According to DFT (PBEsol), the (010) surface plane of Al$_{6}$NiCoRu$_{4}$ in Cmmm (film thickness 12.4 Å) has a surface energy of 2.48 J/m2. According to DFT (PBEsol), the (110) surface plane of Al$_{2}$CuRu in P4/mmm (film thickness 6.4 Å) has a surface energy of 1.85 J/m2. According to r2SCAN meta-GGA, the (010) surface plane of Ti$_{2}$NbHf$_{2}$C$_{5}$ in Imm2 (film thickness 6.7 Å) (remark: doubtful: it includes the strain energy of another functional's geometry) has a surface energy of 1.70 J/m2. According to DFT (PBE), the (001) surface of Ta in Im-3m (6.6 Å film) (remark: doubtful: it includes the strain energy of another functional's geometry) has a surface energy of 2.80 J/m2. In experiments on Ta (bcc, Im-3m), the mean surface energy is 2.9 J/m² (best value, extrapolated to 0 K). According to SevenNet-0 (machine-learned potential), the (10$\bar{1}$1) surface plane of Al$_{3}$Cu$_{2}$ in P$\bar{3}$m1 (film thickness 8.8 Å) has a surface energy of 0.81 J/m2. At the DFT (PBE) level, the (111) surface plane of Bi$_{2}$Au in Fm$\bar{3}$m (film thickness 16.4 Å) shows a surface energy of 0.41 J/m2. According to DFT (PBE), the (001) surface plane of WTa$_{2}$Si$_{6}$ in C222 (film thickness 13.0 Å) (remark: doubtful: it includes the strain energy of another functional's geometry) has a surface energy of 2.25 J/m2. At the SevenNet-0 (machine-learned potential) level, the (100) surface plane of ordered Ga$_{0.5}$Al$_{0.5}$N in P$\bar{4}$m2 (film thickness 4.7 Å) shows a surface energy of 1.93 J/m2.